hexagonal Cs2Pt (space group P63/mmc) | PET-OMat-S (machine-learned potential) | volume: 40.7 Å3/atom
hexagonal CoPd (space group P-6m2), -1.5% uniaxial strain along [0001] | DFT (PBEsol) | volume: 12.7 Å3/atom